DFT results

[LDA] InSbGeTe₄ [R3m], freestanding sheet, 1 ML (remark: doubtful): ionization energy = 4.92 eV